| Compound | Space group | Case | Theory | Lattice constant a [Å] | Lattice constant b [Å] | Lattice constant c [Å] | Density [g/cm³] | Mean distance to the nearest neighbour [Å] | Shortest distance from In to its first shell of neighbours [Å] |
|---|---|---|---|---|---|---|---|---|---|
| Ca2In2O5 | Ima2 | -0.5% biaxial strain in the (001) plane | GGA-PBE | 15.15 | 5.903 | 5.844 | 4.953 | 2.141 | 2.050 |